Calculated properties

wurtzite GaN (space group P63mc), vacancy of Ga next to interstitial H, charge +1, spin 3/2, about Cs symmetry, nucleus: Ga with 4 N at 1.93 to 1.94 Å, 1.94 Å from the atom with the most spin, mean of 2 alike, the higher in isotropic coupling's size of 2 such by PBEsol on HSE06 geometries (remark: a state with opposed spins is lower; the ground state is unsure) -> quadrupole coupling eQVzz/h of ⁶⁹Ga 9.45 MHz, net spin on the atom (in its Voronoi cell) -0.001 electrons
monoclinic Ga<sub>2</sub>O<sub>3</sub>, P-on-O substitution, charge 0, spin 1/2, on the O site with 3 Ga at a mean 1.91 Å, about Cs symmetry, nucleus: Ga with 3 O at 1.83 to 1.84 Å and 1 P at 2.20 Å, 2.2 Å from the atom with the most spin by HSE06 (remark: this charge is never the stable one) -> quadrupole coupling eQVzz/h of ⁶⁹Ga 6.78 MHz, field-gradient asymmetry η 0.17, net spin on the atom (in its Voronoi cell) 0.011 electrons, net s spin on the atom (in its PAW sphere) -0.003 electrons, net p spin on the atom (in its PAW sphere) -0.002 electrons, net d spin on the atom (in its PAW sphere) 0.005 electrons
InGaZnO<sub>4</sub> (space group P2/m), Os-on-Ga substitution, Ga and Zn ordered in rows, charge +2, spin 1/2, about Cs symmetry, nucleus: Ga with 4 O at 1.87 to 1.93 Å, 3.19 Å from the atom with the most spin by r²SCAN on HSE06 geometries -> quadrupole coupling eQVzz/h of ⁶⁹Ga 11.1 MHz, net spin on the atom (in its Voronoi cell) -0.001 electrons